Calculated properties

| Formula | Space group | Case | Method | Remark | Result |
|---|---|---|---|---|---|
| Sn₃Ge₃Si₂ | R3m | - | r2SCAN meta-GGA | - | DOS within ~0.2 eV of E_F 0.133 states/eV per atom |
| InGa4Al3Sb8 | R3m | - | DFT-LDA | doubtful: it includes the strain energy of another functional's geometry | formation energy -0.10 eV atom⁻¹ |
| VRuPtPd | Pmmm | fixed TaRuPtPd cell | PET-MAD-S 1.6 (machine-learned potential) | without LO-TO splitting | highest Γ-point phonon frequency 197 cm⁻¹ |
| NaAgS | P6₃/mmc | - | HSE06 hybrid DFT | - | density ρ 4.363 g/cm3; mean nearest-neighbor separation 2.712 Å; cell parameter a 4.321 Å; c-axis length 7.671 Å; mean Na-site bond distance (CN = 12) 3.147 Å |
| AlSeAt | C2/m | - | TASK | - | calculated VBM–CBM gap 2.52 eV |
| ZrTi₂B₂ | I4/mmm | - | LDA (VWN) | - | DOS within ~0.2 eV of E_F 0.803 states/eV per atom |
| Ba₃Au₂Zn₂As₄ | P3̄m1 | [11̄00] axis strained uniaxially by +3% | M06-SX | - | volume per atom 26.6 Å3/atom |
| MgHgTe₂ | P3m1 | - | B1WC | - | calculated direct band gap 1.082 eV |